Computed values

compound; system; theory; remark; ¹⁷O quadrupole coupling constant (C_Q) [MHz]
amorphous ternary oxide containing indium and gallium in a mole ratio of 1 to 2; O atom (bonded to 1 In and 2 Ga at 1.84 to 2.30 Å), defect-free, melt-quenched sample 6; HSE06 on r2SCAN geometries; "such values missed their lab check; a learned potential made the glass"; 4.81